First-principles data

Y3As2Bi [No. 164], P-3m1 site ordering, fraction of unlike pairs = 17% / DFT (LDA) / electronic DOS in a window of about ±0.4 eV centered on the Fermi energy: 0.178 states/eV per atom